HISS predicts that substitutional Fe on the In site near the amorphous Al2O3/bixbyite In2O3(001) interface (in the bixbyite In2O3 region, d = 3.7 Å from interface 1) (remark: one site in one model; the same calculation in HSE06 missed its lab check) has an ε(+1/0) above E_V of bixbyite In2O3 of 0.59 eV.